Crystal  Case  Theory  Shortest bond from adsorbate Rh to surface Rh [Å]  Rh-C bond length within the adsorbate [Å]  Longest C-C bond length within the adsorbate [Å]
RhCp adsorbed on Rh(111) precovered with 7.9 CO per nm²  1.01 nm² cell  rev-vdW-DF2  2.53  2.19  1.44